compound, space group, system, theory, calculated minimum direct energy gap [eV]
CdMgZnSSe2, Cc, +0.75% uniaxial strain along [010], HSE06, 2.661
AlBP₂, R3m, +1% uniaxial deformation along [0001], LDA, 1.560
ScAgSe₂, P3m1, keeping the ScAgS₂ lattice, HSE06, 2.351
KSnH, P2₁/m, -, HSE12, 1.041